{"formula": "LiMoO₂", "sg": "P1̄, No. 2", "xc": "r2SCAN", "net magnetization [Bohr magnetons per atom]": 0.00}
{"formula": "CuZnZrTe₃", "sg": "C2/m, No. 12", "xc": "r2SCAN", "net magnetization [Bohr magnetons per atom]": 0.00}
{"formula": "Mn₃WO₆", "sg": "R3̄, No. 148", "xc": "r²SCAN+U", "remark": "the magnetic order is undecided", "net magnetization [Bohr magnetons per atom]": 0.50}
{"formula": "Zr₇TiPd₁₆Ga₈", "sg": "Fm3̄m, No. 225", "xc": "r2SCAN", "net magnetization [Bohr magnetons per atom]": 0.00}